Simulation summary

Mg4CuGa [C2/c]
functional: r²SCAN
EFG tensor eigenvalue V$_{zz}$ for Cu: -3.67 ×10²¹ V/m²
asymmetry parameter of the electric field gradient at Cu: 0.64
Cu quadrupolar coupling constant C$_{Q}$ (absolute value): 19.5 MHz
frequency of the uppermost Cu NQR line: 10.4 MHz
EFG tensor eigenvalue V$_{zz}$ for Ga: 3.54 ×10²¹ V/m²
asymmetry parameter of the electric field gradient at Ga: 0.15

MgZn2BeO4 [I-42m]
functional: r²SCAN
EFG tensor eigenvalue V$_{zz}$ for Mg: 2.00 ×10²¹ V/m²
asymmetry parameter of the electric field gradient at Mg: 0.00
Mg quadrupolar coupling constant C$_{Q}$ (absolute value): 9.63 MHz
frequency of the uppermost Mg NQR line: 2.89 MHz
EFG tensor eigenvalue V$_{zz}$ for Zn: -1.85 ×10²¹ V/m²
asymmetry parameter of the electric field gradient at Zn: 0.00

CaCd3O4 [Cmmm]
functional: r²SCAN
EFG tensor eigenvalue V$_{zz}$ for Ca: 0.29 ×10²¹ V/m²
asymmetry parameter of the electric field gradient at Ca: 0.29
Ca quadrupolar coupling constant C$_{Q}$ (absolute value): 0.286 MHz
frequency of the uppermost Ca NQR line: 0.061 MHz

NiGe(BO$_{3}$)$_{2}$ [R$\bar{3}$]
functional: r²SCAN+U
EFG tensor eigenvalue V$_{zz}$ for Ni: -0.61 ×10²¹ V/m²
asymmetry parameter of the electric field gradient at Ni: 0.00
Ni quadrupolar coupling constant C$_{Q}$ (absolute value): 2.38 MHz
frequency of the uppermost Ni NQR line: 1.19 MHz
EFG tensor eigenvalue V$_{zz}$ for Ge: -0.59 ×10²¹ V/m²
asymmetry parameter of the electric field gradient at Ge: 0.00